Formula & Space group & System & Theory & Result \\
\hline
ordered Mg$_{0.25}$Zn$_{0.75}$Se & P-43m, cubic & Sc at the Zn position, atomically ordered alloy & hybrid DFT (HSE06) & distance from the Sc atom to its nearest neighbour, Se (charge +1) 2.55 Å; displacement of the Sc atom from the lattice site (charge +1) 0.01 Å \\
ordered Mg$_{0.125}$Zn$_{0.875}$Se & F-43m, cubic & Sc at the Mg position, atomically ordered alloy & DFT (r2SCAN) & distance from the Sc atom to its nearest neighbour, Se (charge +1) 2.58 Å; displacement of the Sc atom from the lattice site (charge +1) 0.02 Å; distance from the Sc atom to its nearest neighbour, Se (charge 0) 2.62 Å; displacement of the Sc atom from the lattice site (charge 0) 0.01 Å \\